Simulation summary

C1 Te1 Y2 [P63/mmc, No. 194] was studied in r²SCAN, where its incompressibility equals 92 GPa.

Al1 Ge3 Ni4 [Cm, No. 8] was studied in r²SCAN, where its incompressibility equals 155 GPa.

Within r²SCAN+rVV10, Pt5SiSb [P4/mmm] is found to have an incompressibility of 221 GPa.

Within r²SCAN, CsCl-type YIr is found to have an incompressibility of 137 GPa.